With r2SCAN+rVV10, we obtain for CuFe₂GaTe₄ [I-42m, tetragonal] a largest atomic moment of 3.23 μB, a magnetisation of 0.00 T and a lead of parallel spins over the best other order of -186 meV per magnetic atom.

Calculations on Mn3GaH [P4mm] with r2SCAN yield a largest atomic moment of 2.79 μB, a magnetisation of 0.00 T, a size of the spin polarisation at Fermi level of 0.0 % and a lead of parallel spins over the best other order of -40 meV per magnetic atom.

Calculations on KNb₃S₆ [P-3m1, trigonal] with r2SCAN (remark: the magnetic order is undecided) yield a largest atomic moment of 0.20 μB, a magnetisation of 0.02 T, a size of the spin polarisation at Fermi level of 17 % and a lead of parallel spins over the best other order of 4 meV per magnetic atom.

With PBEsol, we obtain for USnTe [P4/nmm, tetragonal] a largest atomic moment of 2.15 μB, a magnetisation of 0.00 T, a size of the spin polarisation at Fermi level of 0.0 % and a lead of parallel spins over the best other order of -24 meV per magnetic atom.

With r2SCAN, we obtain for Fe₄ZnB₄ [Immm, orthorhombic] a largest atomic moment of 2.11 μB, a magnetisation of 1.11 T, a size of the spin polarisation at Fermi level of 21 % and a lead of parallel spins over the best other order of 17 meV per magnetic atom.

With r2SCAN, we obtain for MnFe₂As [P4/mmm, tetragonal] a largest atomic moment of 3.31 μB, a magnetisation of 1.96 T, a size of the spin polarisation at Fermi level of 29 % and a lead of parallel spins over the best other order of 25 meV per magnetic atom.

Calculations on LaFeN2 [I-42d] with r2SCAN+rVV10 yield a largest atomic moment of 3.18 μB, a magnetisation of 0.00 T and a lead of parallel spins over the best other order of -465 meV per magnetic atom.

Calculations on Li₃RhB₂C₂ [R-3m, rhombohedral] with r2SCAN (remark: the magnetic order is undecided) yield a largest atomic moment of 0.37 μB, a magnetisation of 0.05 T, a size of the spin polarisation at Fermi level of 30 % and a lead of parallel spins over the best other order of 0.0 meV per magnetic atom.